crystal & symmetry & system & theory & remark & formation energy from the elements [eV/atom] \\
\hline
Sc2MnCo2Al & C2/m & - & AM05 & doubtful: it includes the strain energy of another functional's geometry & -0.4 \\
Ag8SbP2 & C2/m & - & PBEsol & - & 0.1 \\
MoWCo4Ni2 & Cmmm & - & SevenNet-0 (machine-learned potential) & - & -0.1 \\
tetragonal Ag3CuTi4Zr4 & I4mm & - & PET-OMat-S (machine-learned potential) & - & -0.1 \\
monoclinic TiTa3C3Si & Cm & - & PBEsol & - & -0.5 \\
orthorhombic Ti3C & Immm & - & BLYP & doubtful: it includes the strain energy of another functional's geometry & -0.5 \\
hexagonal SnInTi4C2 & P-6m2 & - & HSE06 & doubtful: it includes the strain energy of another functional's geometry & -0.8 \\
NbVO5 & Pmn21 & - & r2SCAN+D3(BJ) & - & -2.6 \\
trigonal HfGa2CdO6 & P-3m1 & - & PBEsol & - & -2.1 \\
orthorhombic Ru4TiSi3 & Pmmm & - & r2SCAN & - & -0.7 \\
triclinic Cu12IrNi & P-1 & - & MACE-MPA-0 (machine-learned potential) & - & 0.0 \\
tetragonal Hg4CdTe5 & I-4 & - & PET-MAD-S 1.6 (machine-learned potential) & - & -0.3 \\
La2AuCu & Pmn21 & - & optB86b-vdW & doubtful: it includes the strain energy of another functional's geometry & -0.5 \\
monoclinic InAl4As2Sb3 & Cm & - & vdW-DF2 & doubtful: it includes the strain energy of another functional's geometry & -0.3 \\
Sn5Se6 & C2/m & - & r2SCAN & - & -0.4 \\
monoclinic Sn4PbSe5 & C2/m & - & PBEsol & - & -0.5 \\
Ba4IrS6 & R-3c & - & MACE-MPA-0 (machine-learned potential) & - & -1.5 \\
Nb3WMo8 & Immm & - & HSE06 & doubtful: it includes the strain energy of another functional's geometry & -0.1 \\
tetragonal AgSbHF5 & I4mm & - & PBEsol & - & -1.6 \\
cubic HfSb & P213 & - & r2SCAN & - & -0.6 \\
tetragonal In6Pd4Sr & I-42m & - & r2SCAN & - & -0.6 \\
monoclinic NbTaBa4Li6N8 & C2 & - & PET-OMAD-S (machine-learned potential) & - & -0.9 \\
cubic InCoIrSc & F-43m & - & OFR2 & doubtful: it includes the strain energy of another functional's geometry & -0.5 \\
Ge4SeSTe2 & - & 2D form & PBEsol & - & -0.1 \\